We ran r2SCAN+rVV10 on NiV2Se6 (No. 12) and found that its main component Vzz of the EFG tensor at Ni is -7.61 ×10²¹ V/m², its Ni quadrupolar asymmetry parameter ηQ is 0.20, its magnitude of the Ni quadrupole coupling constant is 29.8 MHz, its maximum nickel nuclear quadrupole resonance (NQR) frequency is 15.0 MHz, its main component Vzz of the EFG tensor at V is 2.07 ×10²¹ V/m² and its V quadrupolar asymmetry parameter ηQ is 0.46.
When CaCu3O(PO4)3 (No. 11) is calculated with r²SCAN, the mean atomic volume is 11 Å^3/atom.
When Y5PtZn4 (P4/mmm) is calculated with r²SCAN, the nearest-neighbour Y–Pt distance is 3.02 Å and the nearest-neighbour Y–Zn distance is 3.05 Å.
When Rb2Li2TiSe4 (P42/mcm) is calculated with r2SCAN+rVV10 shifted to the HSE06 gap, the theoretical optical absorption onset relative to Eg is 0.46 eV, the photon energy hν at the 10 per micron onset of direct absorption is 3.32 eV, the α_direct at λ = 589 nm is 0.00 per μm and the ideal solar cell efficiency η (thickness L = 0.5 μm, direct absorption) is 3.3 %.
We ran r²SCAN on Ti3N2 (R-3c) and found that its shear modulus is 143 GPa, its elastic modulus (E) is 359 GPa, its Poisson's ratio σ is 0.25, its crystal density is 5.12 g/cm3, its bulk modulus (K) is 241 GPa and its universal anisotropy factor AU is 0.02.
When Ni4PdCu4 (I4/mmm) is calculated with r²SCAN, the bulk resistivity times mean free path along the axis where the product is largest is 11.1 ×10⁻¹⁶ Ω m².
When Ca2AgTaO6 (No. 11) is calculated with r2SCAN shifted to the HSE06 gap, the n (λ = 589 nm, E at 23° to c) is 2.48, the b-axis refractive index at 589 nm is 3.15 and the refractive index for 589 nm light polarised at an angle of 35° to the a-axis is 4.14.
We ran r2SCAN+rVV10 on Cs2NaScSb2 (No. 72) and found that its E_f is -0.9 eV atom⁻¹.